First-principles data

r2SCAN+D3(BJ)-ATM run on Mo, point defect Nᵢ×, 32-atom supercell finished: density of states within about 0.4 eV of the Fermi level = 0.637 states/eV per atom
DFT-PBEsol run on NbCrAlC(11-20) surface (P-6m2), 4.5 Å slab finished: surface energy = 2.71 J/m2
SevenNet-l3i5 (machine-learned potential) run on Li4ZnCdCl8 (F-43m) finished: shear modulus (Hill average) = 11.21 GPa, Young's modulus (Hill average) = 29.83 GPa, highest zone-centre vibration of the computed cell = 317.9 cm⁻¹, energy of mixing from Li2ZnCl4 and Li2CdCl4 in the I41/amd structure = 3.819 meV/atom, Poisson's ratio (Hill average) = 0.330, longitudinal speed of sound in a polycrystal = 4.050 km/s
RPBE run on WTiC₂ (R-3m) (remark: doubtful: it includes the strain energy of another functional's geometry) finished: formation energy = -0.44 eV/atom
DFT-PBE run on ordered MgGe₀.₅Si₀.₅O₃ (R3), point defect Al(Si), sublattice concentration 1/4 finished: substitution energy = 1.71 eV
PBE+D3 run on LaTe₃ (Cmcm), two-dimensional crystal, 1 monolayer (remark: doubtful) finished: density of states within about 0.2 eV of the Fermi level = 0.269 states/eV per atom
DFT (LDA) run on Ga2AlN3 (P3m1), (11-20) surface, 4.7 Å film finished: ionization potential = 5.72 eV
PBE+D3(BJ) run on TaMoS4 (P-6m2), As substituting for S (next to 3 Ta), 1 in 16 finished: lattice constant a = 3.219 Å, lattice constant c = 12.11 Å, mean distance from the doped site to its 3 nearest neighbours = 2.639 Å, change in volume per atom = 0.349 %
SevenNet-0+D3(BJ) (machine-learned potential) run on Zr2SnPtS8 (C2/m), sheet, 2 layers finished: cleavage energy = 0.45 J/m2
r2SCAN+D3(BJ) run on ordered Mg₀.₅Zn₀.₅I₂ (P2/m), two-dimensional crystal, 2-layer finished: cleavage energy = 0.20 J/m2
MACE-MPA-0+D3(BJ) (machine-learned potential) run on MgCu₂SnTe₄ (I-4), point defect Mg(Sn)×, 32-atom supercell, elemental reference states finished: formation energy = -0.41 eV
DFT-PBEsol run on Nb₆BC₃ (C2), point defect V(C)× (next to 1 B), 30-atom supercell, elemental reference states finished: formation energy = 1.21 eV
DFT-PBEsol run on Sc2InAlN4 (R-3m) finished: hole mass (harmonic mean over directions) = 0.633 m_e, shear modulus (Hill average) = 124.1 GPa, Young's modulus (Hill average) = 311.7 GPa, elastic constant C11 = 408.7 GPa, elastic constant C12 = 133.5 GPa
DFT-PBEsol run on MgBe₂B₂O₆ (Pnnm) finished: hole mass (harmonic mean over directions) = 1.605 m_e
DFT-r2SCAN run on HfSnGe₂Si₂N₈ (P1), point defect V(Ge)× (site 1 of 2), 28-atom supercell finished: mean outward shift of the defect site's first shell of neighbours = 0.369 Å, largest shift of a host atom = 0.935 Å
DFT-r2SCAN run on ordered AlP₀.₇₅As₀.₂₅ (Cm) finished: static dielectric constant = 9.7